Simulation summary

With r2SCAN+D3(BJ), we obtain for SnPtSSe3 [P3m1] a formation energy of -0.47 eV per atom. With r²SCAN, we obtain for GaAl2As2Sb [Imm2] ((010) plane strained biaxially by +1.2%) a calculated smallest direct gap of 1.476 eV. With r²SCAN, we obtain for MgZn2Cd3Se3Te3 [Cm] a hole mass (harmonic mean over directions) of 0.263 m_e, a highest zone-centre vibration of the computed cell of 243.2 cm⁻¹ and an energy of mixing from MgCdSeTe and ZnCdSeTe in the R3m structure of 0.217 meV/atom. With HISS, we obtain for Ba2AgCu [R3m] (-3% biaxial strain parallel to (11-20), zero out-of-plane strain) a density of states within about 0.2 eV of the Fermi level of 0.607 states/eV per atom, a mean Fermi velocity of 4.308 10⁵ m/s, an energy relative to the unstrained cell of 8.477 meV/atom and a mean in-plane stress, positive in tension of -1.200 GPa. With PET-OMAD-S (machine-learned potential), we obtain for Ge5SSeTe3 [Cm] (-2% biaxial strain in the (001) plane) a volume of 23.6 Å³ per atom. With PET-OMAD-S (machine-learned potential), we obtain for CaPtAl [P-62m] (remark: without LO-TO splitting) a highest zone-center phonon of 332 cm⁻¹. Calculations on HfZrIr2As2 [P-4m2] with AM05 yield a volume of 18.6 Å³ per atom. With rSCAN, we obtain for CsLiSO4 [F-43m] a calculated smallest direct gap of 5.984 eV.